Ga<sub>2</sub>GeO<sub>5</sub> in Pnnm, Cr<sub>Ge</sub> center, 1 in 4
functional: HSE
theoretical max. energy gap near E<sub>F</sub>: 4.026 eV
theoretical gap between the highest occupied and lowest unoccupied levels: 4.026 eV
M<sub>tot</sub> per cell: 2 μ_B
maximum local spin moment: 1.958 μ_B

copper iridium sulfide (CuIrS<sub>2</sub>) in P2/m, (100) face, 11.8 Å film
functional: HSE
theoretical minimum vertical band gap: 1.653 eV

ordered In<sub>0.25</sub>Al<sub>0.75</sub>Sb in Cm, (010) face, 8.9 Å film
functional: PET-OMat-S (machine-learned potential)
surface energy: 0.48 J/m^2

potassium iridium selenide (KIrSe<sub>2</sub>) in R-3m, (11-20) face, 7.7 Å film
functional: r2SCAN+SOC
remark: doubtful: it includes the strain energy of another functional's geometry
surface energy: 0.78 J/m^2